r2SCAN on r2SCAN+rVV10 geometries run on Ru(0001)-(2×2) with 0.25 ML of O in hcp sites, surface Ru atom (bonded to 9 Ru, and to O and C of the adsorbate; 1.2 Å below the adsorbate-free surface's top heavy atom; one of 2 alike) beside the adsorbed product of the step Ru(dmbd)(CO)3 → C9H9O3Ru* + H* (Ru(dmbd)(CO)3 dissociates at a C-H bond of one of the diene's methyls; dmbd = 2,3-dimethylbutadiene), θ = 0.99 nm⁻² (remark: the product may have lower forms) finished: Bader charge of Ru (ground state) = 0.19 e, Bader charge of Ru (with the core hole, counting its charge) = -0.13 e